DFT results

- ScAlN2 (R3m), on the lattice of GaAlN2: DFT (PBE) (remark: doubtful) hole mass (harmonic mean over directions) 3.713 m_e
- rock-salt NaCl (Fm-3m): DFT (PBE) hole mass (harmonic mean over directions) 1.352 m_e
- ScYAlN3 (P3m1): DFT (PBEsol) (remark: doubtful: the gap is so narrow that the bands may be inverted) hole mass (harmonic mean over directions) 0.421 m_e
- cubic K3Bi: DFT (PBEsol) (remark: doubtful: the gap is so narrow that the bands may be inverted) hole mass (harmonic mean over directions) 0.145 m_e
- rhombohedral KNbO3 (R3m), -0.75% biaxial strain in the (0001) plane: LAK (remark: doubtful) hole mass (harmonic mean over directions) 1.672 m_e
- cubic diamond (C), -0.8% uniaxial strain along [001]: DFT (PBEsol) hole mass (harmonic mean over directions) 0.335 m_e, energy relative to the unstrained cell 1.222 meV/atom, uniaxial stress, positive in tension -8.325 GPa; vs measured: C (diamond, Fd-3m): hole mass 1.1 m_e (single crystal, effective mass from Hall data, natural p-type, Hall measurements)
- antifluorite Rb2S (Fm-3m), +1.6% biaxial strain in the (001) plane: PBE+D3(BJ) (remark: doubtful) hole mass (harmonic mean over directions) 2.942 m_e
- NaN3 (R-3m), +2% uniaxial strain along [0001]: DFT-LDA hole mass (harmonic mean over directions) 2.022 m_e, energy relative to the unstrained cell 1.530 meV/atom, uniaxial stress, positive in tension 1.939 GPa
- wurtzite BP, +1.6% biaxial strain in the (11-20) plane: PBE+rVV10L hole mass (harmonic mean over directions) 0.360 m_e, energy relative to the unstrained cell 7.995 meV/atom, mean in-plane stress, positive in tension 6.736 GPa
- ScAl2N3 (I-4m2): DFT (PBEsol) (remark: doubtful) hole mass (harmonic mean over directions) 1.758 m_e
- BN (Fmm2), at 1 GPa: rev-vdW-DF2 hole mass (harmonic mean over directions) 0.918 m_e
- calcite-type ScBO3, on the lattice of InBO3: GLLB-SC (remark: doubtful) hole mass (harmonic mean over directions) 3.246 m_e
- zinc blende CdSe (F-43m): WC hole mass (harmonic mean over directions) 0.124 m_e; vs measured: CdSe (P63mc): hole mass 0.6 m_e
- Li3Sb (Fm-3m), +3.6% shear strain between [001] and [110]: PBEsol+D3 hole mass (harmonic mean over directions) 0.268 m_e
- ScInN2 (R-3m): DFT (PBEsol) hole mass (harmonic mean over directions) 0.400 m_e, shear modulus (Hill average) 121.3 GPa, Young's modulus (Hill average) 301.8 GPa, elastic constant C11 383.7 GPa, elastic constant C12 112.4 GPa
- HfNiGe (F-43m), -3.6% biaxial strain in the (001) plane: WC hole mass (harmonic mean over directions) 0.510 m_e, energy relative to the unstrained cell 42.78 meV/atom, mean in-plane stress, positive in tension -12.10 GPa
- GaAlN2 (P3m1): DFT (PBEsol) hole mass (harmonic mean over directions) 0.677 m_e
- zinc blende AlP, at 0.5 GPa: r2SCAN meta-GGA hole mass (harmonic mean over directions) 0.360 m_e
- B3 ZnO, -1.2% uniaxial strain along [110]: r2SCAN meta-GGA hole mass (harmonic mean over directions) 0.501 m_e, energy relative to the unstrained cell 0.609 meV/atom, uniaxial stress, positive in tension -1.317 GPa; vs measured: unstrained ZnO (wurtzite, P63mc): hole mass 0.59 m_e (single value)
- SrAlSiH (P3m1): DFT (PBEsol) hole mass (harmonic mean over directions) 0.499 m_e, shear modulus (Hill average) 43.29 GPa, Young's modulus (Hill average) 102.7 GPa, elastic constant C11 151.7 GPa, elastic constant C12 42.33 GPa
- AlN, +2% biaxial strain in the (0001) plane, other dimensions held: DFT (PBE) hole mass (harmonic mean over directions) 0.632 m_e, energy relative to the unstrained cell 12.53 meV/atom, mean in-plane stress, positive in tension 9.206 GPa
- ZnTe, at 0.5 GPa: DFT (PBEsol) hole mass (harmonic mean over directions) 0.186 m_e, shear modulus (Hill average) 24.21 GPa, Young's modulus (Hill average) 63.24 GPa, elastic constant C11 75.13 GPa, elastic constant C12 43.91 GPa; vs measured: ZnTe (F-43m) at ambient pressure: hole mass 0.6 m_e (300 K), shear modulus 23.5 GPa, Young's modulus 61.1 GPa; ZnTe (cubic, F-43m) at ambient pressure: C11 72.2 GPa; ZnTe (zincblende, F-43m) at ambient pressure: C12 40.8 GPa (298 K)
- CdTe, +1.5% uniaxial strain along [001]: r2SCAN meta-GGA hole mass (harmonic mean over directions) 0.204 m_e, energy relative to the unstrained cell 0.603 meV/atom, uniaxial stress, positive in tension 0.374 GPa; vs measured: unstrained CdTe (zincblende, F-43m): hole mass 0.66 m_e (77 K)
- 3C-SiC (F-43m): vdW-DF-cx hole mass (harmonic mean over directions) 0.495 m_e; vs measured: hole mass 0.45 m_e (3C)
- γ-CuBr (F-43m): revPBE hole mass (harmonic mean over directions) 0.501 m_e; vs measured: hole mass 1.4 m_e (weighted average)
- K2CaMgF6 (Fm-3m): DFT (PBEsol) (remark: doubtful) hole mass (harmonic mean over directions) 3.202 m_e
- GaP, -0.75% biaxial strain in the (001) plane: DFT (PBEsol) hole mass (harmonic mean over directions) 0.208 m_e, shear modulus (Hill average) 52.99 GPa, Young's modulus (Hill average) 132.4 GPa, energy relative to the unstrained cell 1.041 meV/atom, mean in-plane stress, positive in tension -1.079 GPa; vs measured: unstrained GaP (F-43m): hole mass 0.5 m_e (mean value), shear modulus 56.5 GPa, Young's modulus 140 GPa
- BeZn2S3 (P3m1): GLLB-SC hole mass (harmonic mean over directions) 0.477 m_e
- rock-salt SrS (Fm-3m): DFT-LDA hole mass (harmonic mean over directions) 0.486 m_e
- Tl2SiF6 (Fm-3m): DFT (PBE) hole mass (harmonic mean over directions) 1.202 m_e
- YAlN2 (P3m1), +2% biaxial strain in the (0001) plane: rSCAN (remark: doubtful) hole mass (harmonic mean over directions) 2.184 m_e
- ZrGeO4 (I4_1/a): DFT (PBE) (remark: doubtful) hole mass (harmonic mean over directions) 1.526 m_e